According to SevenNet-0+D3(BJ) (machine-learned potential), HgZrTa$_2$O$_8$ in Cm, monoclinic has a formation energy of -2.51 eV per atom.